When the reaction Zr-O + HBr → Zr-Br + H-O of one molecule with one Zr-O bond in Zr$_{2}$Al$_{2}$O$_{7}$ glass (at one 2.19 Å bond picked as typical, with the attacked Zr bonded to 7 O, and the leaving O to 1 Al and 3 Zr at angles of 101°, 105° and 114° to the bond) is calculated with PBE0-D3(BJ) on r²SCAN+rVV10 geometries (remark: not checked against measurements; a learned potential made the glass; other bonds change too; the search is unsure in glasses with a metal), the reactant complex energy with respect to the isolated molecule and the empty glass is 3.54 eV.
We ran r²SCAN on HSE06 geometries on Au$_{C}$ in cubic diamond (carbon) (charge -1, spin 1, about C3v symmetry, nucleus: C with 3 C at 1.47 to 1.50 Å and 1 Au at 1.91 Å, 1.91 Å from the atom with the most spin, mean of 3 alike) and found that its N↑ − N↓ in the atom's Voronoi cell is 0.317 electrons.
When the reaction chd* → cyclo[CH$_{2}$CHCHCHCHCH]* + H* on Ru(0001) precovered with 5.9 Cl per nm² (1.02 nm² cell, chd: 1,3-cyclohexadiene) is calculated with RPBE//rev-vdW-DF2 (remark: any barrier to entering the layer is left out), the transition-state energy referenced to the vapour-phase reactant is 1.29 eV.
When In interstitial in a-In$_{2}$O$_{3}$ (charge +3, Fermi level at mid-gap, mean over cells' lowest sites) is calculated with DD-PBE0 on r²SCAN geometries (remark: not checked against measurements; a learned potential made the glass; the glass settled further in some cells), the solution energy relative to a free In atom is -6.79 eV.
When the (Sr$_{Hf}$–Sr$_{Hf}$) defect complex in hafnia (Pca2$_{1}$) (in its lowest form at each charge) is calculated with r2SCAN (remark: not checked against measurements), the defect relaxation volume in charge state -2 at E$_{F}$ = E$_{VBM}$ is 29.8 Å³, the charge-state -2 relaxation volume, Fermi level pinned to the conduction band edge is 26.2 Å³, the formation energy shift per percent of tensile biaxial (001) strain, q = -2, at E$_{F}$ = E$_{V}$ is -505 meV/% and the formation energy change per unit tensile strain under [100] uniaxial stress, q = -2, E$_{F}$ at the valence band maximum is -74 meV/%.
We ran HSE06 on a near-interface V_N–H defect in the Al$_{2}$SiO$_{5}$/GaN(0001) stack (0.8 Å into the GaN from interface 2, the N face, (000-1), of GaN against Al2SiO5) (remark: one site in one model; a metastable level; the passivant doesn't stay bonded at the defect; includes a wider rearrangement of the stack; its depth differs with its charge; this method missed its lab check) and found that its Fermi level position above the GaN VBM where the stable charge state changes between +2 and +1 is 3.14 eV.
When an O atom (bonded to 2 In and 2 Ga; 2.71 Å from the defect) at interstitial H (charge +1; as a hydroxyl; nearest metals In at 2.4 Å, In at 2.6 Å, Ga at 3.0 Å, In at 3.1 Å and In at 3.3 Å) in amorphous InGaZnO_x (In/Ga/Zn molar ratio 3/2/1) is calculated with r2SCAN (remark: not checked against measurements; a learned potential made the glass; without the cell's charged background, about 0.2 eV higher per unit of positive charge; with the core hole its sign may differ), the O 1s BE shift (initial state only) vs. mean O BE of the defect-free film is 0.37 eV and the change in the atom's initial-state O 1s binding energy on introducing the defect is -0.16 eV.
We ran HSE06 ΔSCF on r²SCAN+rVV10 geometries on an N atom (in C4H12N2Sb; bonded to 2 C and Sb; accepting an H bond from O; one of 2 alike) of the adsorbed product of the step O-H* + Sb(NMe2)3 → O-Sb(NMe2)2* + HNMe2 on surface-hydroxylated (0001) α-Al$_{2}$O$_{3}$ (areal density of bridging OH = 15.3 nm⁻²) (coverage 0.73 per nm²) (remark: not checked against measurements; the product may have lower forms; less sure, as electrons probably drifted into a level that the hole pulls down) and found that its core-level N 1s binding-energy shift (relative to N bonded to 2 C and Sb in gaseous Sb(NMe2)3) is -0.77 eV.
We ran rev-vdW-DF2 on *Al(CH$_{2}$CHCH$_{2}$)(C$_{2}$H$_{5}$) → *Al(C$_{2}$H$_{5}$) + *CH$_{2}$CHCH$_{2}$ on the Al-terminated (100) facet of NiAl and found that its transition-state Al–C bond length for the bond being broken is 3.60 Å, its abs(ν$_{imag}$) at the TS, rigid slab is 26 1/cm and its change in forward activation energy on including zero-point energy is 0.00 eV.
When the gas-phase dissociative electron attachment e⁻ + PtMe3(NH2) → PtMe2(NH2) + CH3⁻ is calculated with r²SCAN-D4//ωB97X-D3(BJ) (remark: not checked against measurements), the thermodynamic energy threshold E$_{thr}$ at 0 K is 1.96 eV.
We ran LDA on the polar Pca2₁ phase of Hf$_{0.5}$Zr$_{0.5}$O$_{2}$ with 6.25 cat.% Mg and compensating vacancies on 3.12% of O sites (clamped to the polar phase's (001) plane at +2% biaxial strain, in its own lowest orientation, one quasi-random Hf15Zr15Mg2O62 cell) (remark: not checked against measurements) and found that its shortest cell edge in the pseudocubic setting is 4.938 Å, its b$_{pc}$ (a$_{pc}$ ≤ b$_{pc}$ ≤ c$_{pc}$) is 5.102 Å and its longest pseudocubic lattice parameter is 5.270 Å.
We ran HSE06 on r²SCAN+rVV10 geometries on the polar Pca2₁ phase of Hf$_{0.5}$Zr$_{0.5}$O$_{2}$ with 6.25 cat.% Ca and compensating vacancies on 3.12% of O sites ((001) film at 0% biaxial strain, one quasi-random Hf15Zr15Ca2O62 cell, uniform polarization reversal with the polar and spacer layers swapping roles) and found that its computed E$_{gap}$ (at the transition state) is 5.3 eV.
We ran transition-state theory on r²SCAN+rVV10 with PBEsol's prefactor on Co adatom at a close-packed Nb(110) step (remark: this method missed its lab check on barriers; functionals disagree on its spin; the slab's magnetism may be an artefact) and found that its k$_{edge}$ per path for hopping along the step foot (T = 25 °C) is 1.6e+06 s⁻¹, its k$_{edge}$ per path for hopping along the step foot (T = 100 °C) is 2.8e+07 s⁻¹, its k$_{edge}$ per path for hopping along the step foot (T = 250 °C) is 7.4e+08 s⁻¹ and its k$_{edge}$ per path for hopping along the step foot (T = 400 °C) is 4.5e+09 s⁻¹.
We ran r²SCAN ΔSCF on an O atom (bonded to 3 Hf at 2.05 to 2.11 Å; 2.5 Å from the defect's centre; 3.3 Å into the monoclinic HfO2(001) from the electrode's outer plane) at interstitial O (0.9 Å outside the electrode's outer plane) in a stack of (001)-oriented monoclinic HfO$_{2}$ between two (111)-oriented TiN electrodes (remark: atoms' shifts narrowly missed their lab check; one small model of the interface; the oxide's binding energies are probably too high) and found that its O 1s XPS peak position in binding energy (E$_{F}$ = 0, calibrated to one measured peak) is 531.29 eV.
When a surface Ti atom (bonded to 5 O, and to F of the adsorbate; 0.6 Å below the adsorbate-free surface's top heavy atom) beside reacted SiF4 (split into F3Si (on O and Ti) and F (on Ti)) on TiO$_{2}$(101) (anatase, clean surface) (coverage 0.86 per nm²) is calculated with r²SCAN ΔSCF on r²SCAN+rVV10 geometries (remark: its lab check passed, but had no case like this; its calibration, in a metal, may not carry over; other products may be lower; less sure, as electrons probably drifted into a level that the hole pulls down; less sure for a transition metal in a compound), the Ti 2p3/2 core-level binding energy (CLBE, from the surface's pre-adsorption vacuum level, aligned to one measured peak) is 463.90 eV.
When the (Fe$_{Ga}$–As$_{N}$) defect complex in α-gallium(III) nitride (charge 0, spin 5/2, about C3v symmetry, nucleus: Ga with 3 N at 1.93 to 1.94 Å and 1 As at 2.27 Å, 3.8 Å from the atom with the most spin, mean of 3 alike) is calculated with DD-PBE0 on HSE06 geometries (remark: the isotropic part lacks core polarization), the A$_{iso}$(⁶⁹Ga) is 7.00 MHz and the b(⁶⁹Ga) (axial hf term, A∥ = a + 2b) is 1.52 MHz.